free-standing (111) slab of nonpolar orthorhombic (Pbcn) HfO2 with 5 cation layers, indices for (a, b, c) = (4.9, 5.7, 5.2) Å, substitutional NH on O sites, 2 per 48 Å² on each side
functional: one-shot HSE06 on r2SCAN+rVV10 orbitals and geometries
remark: not checked against measurements
bulk energy of the parent phase with respect to monoclinic P21/c bulk: 65.4 meV per cation